Computed values

We ran SCAN+rVV10 on Cd2Hg2SSe3 in #38 and found that its mixing enthalpy with respect to Amm2 Cd4SSe3 and Amm2 Hg4SSe3 is 5.512 meV/atom.